Simulation summary

1. ScInN₂ (space group Fd-3m): GGA-PBEsol D_calc 6.575 g cm⁻³, avg. NN distance rNN 2.261 angstrom, unit cell dimension a 9.121 angstrom
2. wurtzite germanium carbide, initialized in the wurtzite phase: r²SCAN D_calc 5.892 g cm⁻³, avg. NN distance rNN 1.976 angstrom, unit cell dimension a 3.222 angstrom, cell length c 5.305 angstrom, minimum Ge–neighbor distance d_min 1.976 angstrom
3. half-Heusler titanium nickel stannide, +2.25% equibiaxial strain in (001): GGA-PBE D_calc 6.899 g cm⁻³, avg. NN distance rNN 2.602 angstrom, shortest bond length from Ni to its first coordination sphere 2.602 angstrom, distance from nickel to the furthest atom in its first coordination sphere 2.602 angstrom, strain along the (001) plane normal -1.459 % [observed: unstrained TiNiSn (AgAsMg type, F-43m): density = 7.14 g/cm³ (powder, X-ray density)]
4. KCrCl₃ (space group Pm-3m): GGA-PBEsol D_calc 2.834 g cm⁻³, avg. NN distance rNN 2.638 angstrom, unit cell dimension a 4.872 angstrom, average distance from the Cl site to its 2 nearest neighbors 2.436 angstrom